{"formula": "D513 Cu2Al3(11-20) under a thin melt-quenched SiO2 layer", "case": "layer of 38 atoms per nm², mean of 2 samples, 142 Å² surface cell", "xc": "r2SCAN meta-GGA", "remark": "a learned potential made the layer", "mean Al-O bond length between added atoms and the substrate [Å]": 1.84, "mean Al-Si bond length between added atoms and the substrate [Å]": 2.59, "mean Cu-O bond length between added atoms and the substrate [Å]": 2.12, "mean Cu-Si bond length between added atoms and the substrate [Å]": 2.30}
{"formula": "(110) surface of CsCl-type RuAl after random deposition of 4.0 O atoms per nm² and annealing", "case": "mean of 2 samples, 101 Å² surface cell", "xc": "r2SCAN meta-GGA", "mean Al-O bond length between added atoms and the substrate [Å]": 1.81, "mean Ru-O bond length between added atoms and the substrate [Å]": 2.08}